Calculated properties

Task: estimate the rVV10 result for C₄F₆ (R3̄m, No. 166) ((0001) in-plane biaxial strain of +1%) (remark: without LO-TO splitting).
Answer: highest Γ-point phonon frequency 2316 cm⁻¹

Q: What does r2SCAN+D3(BJ) give for Mo4S6TeSe (Pm)?
A: The average distance from the Mo site to its 6 nearest neighbors is 2.459 Å.

Q: What does LAK give for Ba₂AgCd₄Al₃ intermetallic (P4̄m2, No. 115)?
A: The calculated energy gap is 0.00 eV.

Q: What does WC give for TiFeNi₂ intermetallic (I4/mmm, No. 139)?
A: The N(E) within ~0.2 eV of EF is 0.617 states/eV per atom, the average band velocity magnitude at EF is 3.505 10⁵ m/s, the DOS spin polarization near EF is -49.15 % and the highest spin magnetic moment among all atomic sites is 2.125 μB.

Q: What does r2SCAN+D3(BJ) give for MoSeTe (P1, No. 1)?
A: The N(E) within ~0.4 eV of EF is 0.267 states/eV per atom.

Q: What does DD-RSH-CAM give for CN₄Si₂ (Aea2, No. 41) (uniaxial strain ∥ [010]: +1%, transverse dimensions constant)?
A: The calculated min. direct gap is 7.489 eV.

Task: estimate the PET-OMat-S (machine-learned potential) result for Pb7SSe4Te2 (R-3m) (+1.6% uniaxial strain along [11-20], other dimensions held).
Answer: strain energy per atom 1.714 meV per atom and uniaxial stress (tension positive) 1.116 GPa

Task: estimate the LDA result for VGe2 (P6222) (-2% biaxial strain in the (0001) plane) (remark: doubtful: the average over energy may be far from the value at the Fermi level itself, and can even change the other way).
Answer: N(E) within ~0.2 eV of EF 0.646 states/eV per atom

Task: estimate the HSEsol result for Sr₄CaHg intermetallic (P4/mmm, No. 123).
Answer: compression modulus 16 GPa

Task: estimate the PBEsol result for Ti2Mg5 (R-3m).
Answer: N(E) within ~0.2 eV of EF 0.669 states/eV per atom

Q: What does DD-r2SCANH give for As₂Br₂SSe (Pm, No. 6)?
A: The calculated energy gap is 1.85 eV.

Task: estimate the r2SCAN+SOC result for the zinc tin mercury sulfide Zn₃SnHg₂S₆ (P1, No. 1) (remark: doubtful).
Answer: direction-averaged hole mass mh (harmonic mean) 1.551 m0

Q: What does PBEsol give for YNiIn intermetallic (C2/m, No. 12)?
A: The compression modulus is 84 GPa.

Q: What does r2SCAN give for the lutetium copper nitride Lu₂CuN₃ (Immm, No. 71) (using the La₂CuN₃ cell parameters)?
A: The N(E) within ~0.2 eV of EF is 0.524 states/eV per atom.

Task: estimate the optB88-vdW result for C₆H₈Cl₄Hg₂N₂ (P1̄, No. 2) (remark: doubtful: it includes the strain energy of another functional's geometry).
Answer: formation enthalpy -0.31 eV/atom

Task: estimate the r2SCAN result for KNiO6I (P312) (+2.4% uniaxial strain along [0001], other dimensions held).
Answer: median photon energy hν for optical transitions 3.999 eV, strain energy per atom 0.967 meV per atom and uniaxial stress (tension positive) 1.321 GPa

Task: estimate the r2SCAN result for HgSnSTe (P2/m).
Answer: density 7.573 g/cc, mean distance to the closest neighbouring atom 2.902 Å, cell length a 7.250 Å, length of lattice vector b 4.222 Å, lattice parameter c 7.287 Å and conventional unit cell angle β 109.7 degrees

Q: What does G0W0+BSE give for AgBa₂F₂LiTe₂ (P4̄m2, No. 115) (+6.75% shear deformation between [001] and [100])?
A: The median photon energy hν for optical transitions is 6.079 eV.

Q: What does LAK give for Y₅Sn₃ intermetallic (P6₃/mcm, No. 193)?
A: The N(E) within ~0.4 eV of EF is 0.553 states/eV per atom.

Q: What does r2SCAN+D3(BJ) give for Hf₃S₅Te (P31m, No. 157)?
A: The direction-averaged hole mass mh (harmonic mean) is 0.459 m0.

Q: What does PBEsol give for Nb₄Mn₃Fe intermetallic (Pmmm, No. 47)?
A: The N(E) within ~0.2 eV of EF is 0.636 states/eV per atom, the DOS spin polarization near EF is 43.16 % and the highest spin magnetic moment among all atomic sites is 0.826 μB.

Q: What does rVV10 give for C₅₀H₅₆F₄N₄O₂ (P1̄, No. 2)?
A: The frequency of the lowest Γ-point optical mode (negative values denote imaginary frequencies) is 27.51 cm⁻¹.

Q: What does BEEF-vdW give for Ru2Al3 (I4/mmm)?
A: The calculated energy gap is 0.00 eV.

Q: What does PBEsol give for rutile-type O₂Si (remark: doubtful)?
A: The ΔE relative to P1 is 24.96 meV per atom.